First-principles data

r2SCAN ΔSCF predicts that the nearest metal to an H on metal at an O vacancy holding two H (charge 0) in a-InGaZnO4 (cooling rate 3 K/ps) (remark: not checked against measurements; a learned potential made the glass) has a core-level Zn 2p binding-energy shift (relative to its element's mean in the defect-free film, mean over 4 sites where that is Zn) of 0.10 eV, a core-level Zn 2p binding-energy shift (relative to its element's mean in the defect-free film, lowest of 4 sites where that is Zn) of -0.07 eV, a core-level Zn 2p binding-energy shift (relative to its element's mean in the defect-free film, highest of 4 sites where that is Zn) of 0.20 eV and a scatter (1σ) of the core-level Zn 2p binding-energy shift (over 4 sites where that is Zn) of 0.13 eV.